{"compound": "Cd₂NpMoO₈", "space_group": "Cmmm", "method": "r²SCAN+U", "Cd 4d orbital occupancy per atom": 9.9, "occupied Cd 4d band center relative to the valence band maximum [eV]": -6.32, "Np 6d orbital occupancy per atom": 1.6, "occupied Np 6d band center relative to the valence band maximum [eV]": -3.69, "Np 5f orbital occupancy per atom": 3.6, "occupied Np 5f band center relative to the valence band maximum [eV]": -1.70}
{"compound": "Sr₂Rh₄Bi₃Sb", "space_group": "P4̄m2", "method": "r²SCAN", "Rh 4d orbital occupancy per atom": 8.6, "occupied Rh 4d band centre relative to EF [eV]": -2.32, "Bi 6s orbital occupancy per atom": 1.7, "occupied Bi 6s band centre relative to EF [eV]": -11.57, "Bi 6p orbital occupancy per atom": 3.5, "occupied Bi 6p band centre relative to EF [eV]": -3.47}
{"compound": "Sc₅Co₅Ga", "space_group": "Cmcm", "method": "r²SCAN", "Ga 4p orbital occupancy per atom": 2.7, "occupied Ga 4p band centre relative to EF [eV]": -2.97}
{"compound": "Fe₃RhPt₁₂", "space_group": "P4/mmm", "method": "r²SCAN", "Fe 3d orbital occupancy per atom": 6.4, "occupied Fe 3d band centre relative to EF [eV]": -4.16, "Rh 4d orbital occupancy per atom": 8.2, "occupied Rh 4d band centre relative to EF [eV]": -2.55, "Pt 5d orbital occupancy per atom": 9.0, "occupied Pt 5d band centre relative to EF [eV]": -3.68}
{"compound": "TlHgFeF₆", "space_group": "P3̄1c", "method": "r²SCAN+U", "Tl 6s orbital occupancy per atom": 1.9, "occupied Tl 6s band center relative to the valence band maximum [eV]": -1.50, "Tl 6p orbital occupancy per atom": 0.3, "occupied Tl 6p band center relative to the valence band maximum [eV]": -3.05, "Hg 5d orbital occupancy per atom": 9.9, "occupied Hg 5d band center relative to the valence band maximum [eV]": -4.36}
{"compound": "LaP₃O₉·3H₂O", "space_group": "P6̄", "method": "r²SCAN", "P 3p orbital occupancy per atom": 1.1, "occupied P 3p band center relative to the valence band maximum [eV]": -5.60, "O 2p orbital occupancy per atom": 5.0, "occupied O 2p band center relative to the valence band maximum [eV]": -2.84}
{"compound": "CsNa₂PS₄", "space_group": "I4̄2m", "method": "r²SCAN+rVV10", "Cs 5p orbital occupancy per atom": 6.0, "occupied Cs 5p band center relative to the valence band maximum [eV]": -7.18, "P 3p orbital occupancy per atom": 2.8, "S 3p orbital occupancy per atom": 4.9, "occupied S 3p band center relative to the valence band maximum [eV]": -1.62}
{"compound": "Co3SnN", "space_group": "Fd-3m", "method": "r²SCAN", "Co 3d orbital occupancy per atom": 7.8, "occupied Co 3d band centre relative to EF [eV]": -1.86, "Sn 5s orbital occupancy per atom": 1.5, "occupied Sn 5s band centre relative to EF [eV]": -7.93, "Sn 5p orbital occupancy per atom": 2.7, "occupied Sn 5p band centre relative to EF [eV]": -3.51}
{"compound": "Cs₃RbCu₂F₉", "space_group": "P3̄m1", "method": "r²SCAN", "Cs 5p orbital occupancy per atom": 5.9, "occupied Cs 5p band center relative to the valence band maximum [eV]": -6.26, "Rb 4p orbital occupancy per atom": 5.9, "occupied Rb 4p band center relative to the valence band maximum [eV]": -9.02, "Cu 3d orbital occupancy per atom": 8.9, "occupied Cu 3d band center relative to the valence band maximum [eV]": -3.29}
{"compound": "Rb₂Ni₃PdF₁₂", "space_group": "R3̄m", "method": "r²SCAN+U", "Rb 4p orbital occupancy per atom": 6.0, "occupied Rb 4p band center relative to the valence band maximum [eV]": -9.04, "Ni 3d orbital occupancy per atom": 8.1, "occupied Ni 3d band center relative to the valence band maximum [eV]": -2.14, "Pd 4d orbital occupancy per atom": 7.6, "occupied Pd 4d band center relative to the valence band maximum [eV]": -4.85}
{"compound": "TlRuO₄Cl", "space_group": "C2/m", "method": "r²SCAN+rVV10", "Tl 6s orbital occupancy per atom": 1.2, "occupied Tl 6s band center relative to the valence band maximum [eV]": -4.32, "Tl 6p orbital occupancy per atom": 0.7, "occupied Tl 6p band center relative to the valence band maximum [eV]": -3.98, "Ru 4d orbital occupancy per atom": 5.3, "occupied Ru 4d band center relative to the valence band maximum [eV]": -5.88}
{"compound": "vanadium ferrite", "space_group": "C2/m", "method": "r²SCAN+U", "Fe 3d orbital occupancy per atom": 6.0, "occupied Fe 3d band center relative to the valence band maximum [eV]": -5.03, "V 3d orbital occupancy per atom": 3.1, "occupied V 3d band center relative to the valence band maximum [eV]": -2.73, "O 2p orbital occupancy per atom": 5.1, "occupied O 2p band center relative to the valence band maximum [eV]": -4.68}
{"compound": "C₂₂H₁₈Cu₄I₄N₄S₂", "space_group": "P1̄", "method": "r²SCAN+rVV10", "C 2p orbital occupancy per atom": 2.7, "occupied C 2p band center relative to the valence band maximum [eV]": -6.14, "S 3p orbital occupancy per atom": 3.8, "occupied S 3p band center relative to the valence band maximum [eV]": -4.83, "I 5p orbital occupancy per atom": 5.5, "occupied I 5p band center relative to the valence band maximum [eV]": -2.80}
{"compound": "Ba₃Ag₄Sn₈", "space_group": "C2/m", "method": "r²SCAN", "Ba 5p orbital occupancy per atom": 6.0, "occupied Ba 5p band centre relative to EF [eV]": -14.19, "Ag 4d orbital occupancy per atom": 9.8, "occupied Ag 4d band centre relative to EF [eV]": -5.17, "Sn 5s orbital occupancy per atom": 1.6, "occupied Sn 5s band centre relative to EF [eV]": -7.34}
{"compound": "Mo₃PdN", "space_group": "Pm3̄m", "method": "r²SCAN", "Mo 4d orbital occupancy per atom": 5.0, "occupied Mo 4d band centre relative to EF [eV]": -2.72, "Pd 4d orbital occupancy per atom": 9.1, "occupied Pd 4d band centre relative to EF [eV]": -3.56, "N 2p orbital occupancy per atom": 4.0, "occupied N 2p band centre relative to EF [eV]": -6.86}
{"compound": "DyNiGe2", "space_group": "Cmcm", "method": "r²SCAN", "Dy 5d orbital occupancy per atom": 2.2, "occupied Dy 5d band centre relative to EF [eV]": -2.95, "Ni 3d orbital occupancy per atom": 8.9, "occupied Ni 3d band centre relative to EF [eV]": -2.45, "Ge 4s orbital occupancy per atom": 1.4, "occupied Ge 4s band centre relative to EF [eV]": -9.32}
{"compound": "BaCmAgPo₃", "space_group": "Cmcm", "method": "r²SCAN+rVV10", "Ba 5p orbital occupancy per atom": 6.0, "occupied Ba 5p band center relative to the valence band maximum [eV]": -13.85, "Cm 6d orbital occupancy per atom": 2.0, "centre of the filled Cm 6d band with respect to the valence band maximum [eV]": -2.98, "Cm 5f orbital occupancy per atom": 7.2, "centre of the filled Cm 5f band with respect to the valence band maximum [eV]": -3.75}
{"compound": "dilithium oxalate", "space_group": "P2₁/c", "method": "r²SCAN", "C 2p orbital occupancy per atom": 1.9, "occupied C 2p band center relative to the valence band maximum [eV]": -6.06, "O 2p orbital occupancy per atom": 4.8, "occupied O 2p band center relative to the valence band maximum [eV]": -2.96}
{"compound": "CsCuSb₂Cl₈", "space_group": "P1̄", "method": "r²SCAN+rVV10", "Cs 5p orbital occupancy per atom": 6.0, "occupied Cs 5p band center relative to the valence band maximum [eV]": -7.66, "Cu 3d orbital occupancy per atom": 9.8, "occupied Cu 3d band center relative to the valence band maximum [eV]": -0.33, "Sb 5s orbital occupancy per atom": 1.8, "occupied Sb 5s band center relative to the valence band maximum [eV]": -8.54}
{"compound": "K₂YGaI₆", "space_group": "R3", "method": "r²SCAN+rVV10", "I 5p orbital occupancy per atom": 5.4, "occupied I 5p band center relative to the valence band maximum [eV]": -1.74}
{"compound": "C17H17NO2S", "space_group": "P21", "method": "r²SCAN+rVV10", "C 2p orbital occupancy per atom": 2.8, "occupied C 2p band center relative to the valence band maximum [eV]": -4.85, "H 1s orbital occupancy per atom": 0.7, "occupied H 1s band center relative to the valence band maximum [eV]": -5.63, "O 2p orbital occupancy per atom": 4.7, "occupied O 2p band center relative to the valence band maximum [eV]": -3.56}
{"compound": "Ba₄SrZn", "space_group": "P4/mmm", "method": "r²SCAN", "Ba 5p orbital occupancy per atom": 6.0, "occupied Ba 5p band centre relative to EF [eV]": -14.62, "Zn 3d orbital occupancy per atom": 10, "occupied Zn 3d band centre relative to EF [eV]": -7.17}
{"compound": "Ti3MnCu2Al3", "space_group": "P-62m", "method": "r²SCAN", "Al 3p orbital occupancy per atom": 2.6, "occupied Al 3p band centre relative to EF [eV]": -3.02}
{"compound": "RbAgH₂", "space_group": "I4̄2d", "method": "r²SCAN", "Rb 4p orbital occupancy per atom": 6.0, "occupied Rb 4p band center relative to the valence band maximum [eV]": -11.84, "Ag 4d orbital occupancy per atom": 9.9, "occupied Ag 4d band center relative to the valence band maximum [eV]": -3.78, "H 1s orbital occupancy per atom": 1.5, "occupied H 1s band center relative to the valence band maximum [eV]": -3.36}